| Crystal | System | Theory | Remark | Electric field in the film perpendicular to the interfaces (positive in the polarisation direction) [MV/cm] |
|---|---|---|---|---|
| zero-bias MIM junction of FE Hf0.5Zr0.5O2(001) (Pca2_1) with W(110) on both sides | 8 cation planes thick, ordered alloy, bcc W strained to fit the film, abrupt single-domain model, polarization counted from cubic fluorite, with Ti in place of all the outermost cations at its top interface, polarized away from the top interface | RPBE on r²SCAN+rVV10 geometries | not checked against measurements | 1.3 |